First-principles data

We ran SevenNet-0 (machine-learned potential) on the (11-20) surface of KCrSeTe [R3m] (7.9 Å film) and found that its E_surf is 0.31 J/m^2.